First-principles data

Task: estimate the HISS result for an AuCs$_3$Ge$_4$(100) slab in #59 (film thickness 14.2 Å).
Answer: IP 2.82 eV

Task: estimate the GGA-PBEsol result for a CaMgS$_2$(001) slab in #63 (film thickness 16.4 Å).
Answer: IP 5.11 eV

Q: What does GGA-PBEsol give for an O$_5$RuW(110) slab in #38 (film thickness 5.4 Å)?
A: The IP is 6.42 eV.

Task: estimate the HSE result for a zinc dopant on a boron site in a sheet of UB2O6 (uranyl metaborate) (substitution level 1/6) (remark: doubtful).
Answer: IP 8.86 eV

Task: estimate the r²SCAN result for a CsGaHg$_2$Te$_4$(001) slab in #23 (film thickness 14.1 Å).
Answer: IP 5.47 eV

Q: What does DFT-LDA give for a Ge$_2$K$_2$O$_7$Pb$_2$(10-10) slab in #147 (film thickness 10.0 Å)?
A: The IP is 4.95 eV.

Task: estimate the DFT-LDA result for a Cl$_2$Rb(100) slab in #139 (film thickness 9.0 Å).
Answer: IP 6.05 eV

Task: estimate the r²SCAN result for a BaCa$_4$Te$_5$(100) slab in #12 (film thickness 13.1 Å).
Answer: IP 5.11 eV

Q: What does HLE16 give for an As$_2$PtRb$_2$(100) slab in #63 (film thickness 6.6 Å)?
A: The IP is 2.32 eV.

Q: What does GGA-PBEsol give for a MgPb$_2$S$_3$(10-10) slab in #164 (film thickness 13.8 Å)?
A: The IP is 4.71 eV.

Task: estimate the HSE12s result for an isolated sheet of Mo$_2$S$_5$TeW in #8 (thickness 1 layer) (remark: doubtful).
Answer: IP 5.58 eV

Q: What does GAM give for a GeSiSn(010) slab in #74 (film thickness: 4.2 Å, termination: H)?
A: The IP is 4.05 eV.

Q: What does DFT-LDA give for an As$_4$BeSn$_2$Zn(100) slab in #82 (film thickness 11.4 Å)?
A: The IP is 4.99 eV.

Q: What does DFT-LDA give for the (100) surface of stannite Ag2CdGeSe4 in I-42m (5.9 Å film)?
A: The IP is 5.57 eV.

Q: What does sX-LDA give for an isolated sheet of Mo$_2$SeTe$_3$ (remark: doubtful)?
A: The IP is 5.22 eV.

Q: What does rVV10 give for an isolated sheet of Bi$_2$S$_3$Sb$_2$Te$_3$ in #6 (thickness of 2 layers)?
A: The IP is 5.39 eV.

Q: What does r²SCAN give for a Cd$_6$Se$_5$Te(10-10) slab in #157 (film thickness 13.1 Å)?
A: The IP is 5.94 eV.

Q: What does HSEsol give for a Ba$_2$S$_3$Sr(10-10) slab in #164 (film thickness 7.6 Å)?
A: The IP is 5.42 eV.

Q: What does HSE12 give for a H$_6$Mg$_2$Ru(111) slab in #225 (film thickness 11.4 Å)?
A: The IP is 6.42 eV.

Task: estimate the r²SCAN result for a γ-MnO$_2$(001) slab in #12 (film thickness 10.5 Å) (remark: not the ground state).
Answer: IP 7.33 eV

Q: What does TPSS give for an isolated sheet of HgSe$_2$Te in #12 (thickness of 2 layers)?
A: The IP is 4.86 eV.

Q: What does DFT-LDA give for the (110) surface of Tl2Cu2SnSe4 in Fmm2 (16.0 Å film)?
A: The IP is 5.30 eV.

Task: estimate the r²SCAN result for an InSb(100) slab in #136 (film thickness 11.9 Å).
Answer: IP 4.86 eV
In the lab, InSb (F-43m) shows an ionisation energy of 4.8 eV (sum of gap and electron affinity).

Q: What does DFT-LDA give for the (10-10) surface of GaAl2As3 in P63mc (6.9 Å film)?
A: The IP is 5.45 eV.